At the r2SCAN+rVV10//rev-vdW-DF2 level, the tetragonal Al₃Nb (2 1 1) surface (I4/mmm, no. 139) (outer planes as cut: Al/Nb/Al/Al at depths of 0.0/0.4/0.8/1.3 Å, axes: 3.8 × 3.8 × 8.6 Å) (remark: not checked against measurements) shows a work function of 4.01 eV. According to DFT-r2SCAN, InGaZnO₄ (space group R3m) doped with 3.1×10²¹ cm⁻³ F on 6.25% of the O sites (crystal with Ga and Zn in separate layers, periodic array of neutral dopants, site beside 1 Ga and 3 Zn, at the undoped r2SCAN lattice, site symmetry 3m, no spin-orbit coupling) (remark: not checked against measurements; another form is close in energy, and other methods may prefer it) has a Fermi level above the conduction band edge of 1.972 eV. According to RPBE ΔSCF on r2SCAN+rVV10 geometries, a C atom (bonded to H and 2 C, and to Mo of the surface) of intact adsorbed acetylacetone (enol) on pristine molybdenum (110) substrate (adsorbate coverage of 0.89 per nm²) (remark: not checked against measurements) has a core-level C 1s binding-energy shift (relative to C bonded to H and 2 C in gaseous Hacac, after adding the adsorbate-free surface's work function) of -1.44 eV. At the r2SCAN-D4//ωB97X-D3(BJ) level, the gas-phase ion-pair formation e⁻ + ZrCp(NMe2)3 → ZrCp(NMe2)2⁺ + NMe2⁻ + e⁻ (remark: not checked against measurements) shows a thermochemical threshold energy at 0 K of 8.15 eV. According to scalar-relativistic PBE0, an isolated Ni⁰–Re⁰ atom pair (energy: CM frame, scattering: classical, potential: repulsive part, state: lowest found) (remark: not checked against measurements) has a momentum-transfer cross section (at 100 eV) of 4.04 Å², a momentum-transfer cross section (at 300 eV) of 2.67 Å², a momentum-transfer cross section (at 1000 eV) of 1.57 Å² and a momentum-transfer cross section (at 3000 eV) of 0.887 Å². At the DD-r2SCAN level, interstitial H next to interstitial H in HfSiO4 (I41/amd) (in its lowest form at each charge) (remark: the pair may not be bound; not checked against measurements) shows a relaxation volume (charge +2, Fermi level at the valence band top) of 4.2 Å³, a relaxation volume (charge +2, Fermi level at the conduction band bottom) of 11.9 Å³, a slope of the formation energy with tensile biaxial strain in the (001) plane (charge +2, Fermi level at the valence band top) of -88 meV/%, a slope of the formation energy with tensile strain under uniaxial stress along [100] (charge +2, Fermi level at the valence band top, minimum over orientations) of -109 meV/% and a slope of the formation energy with tensile strain under uniaxial stress along [100] (charge +2, Fermi level at the valence band top, maximum over orientations) of 26 meV/%. At the r2SCAN+rVV10//rev-vdW-DF2 level, the surface step Si₃H₈* + Cl* ⟶ SiH₃SiH₂SiH₂* + HCl* on TaSi₂(10-12) terminated by Si (remark: not checked against measurements) shows a reaction energy (each species adsorbed separately) of 0.52 eV. At the PBE0-D3(BJ) level, gaseous Mg(allyl)2 shows a shortest Mg-C distance (centre to ligand) of 2.221 Å, a longest Mg-C distance (centre to ligand) of 2.309 Å, an intrinsic atomic orbital charge on the central Mg of 1.73 e and a Bader charge on the central Mg of 1.68 e.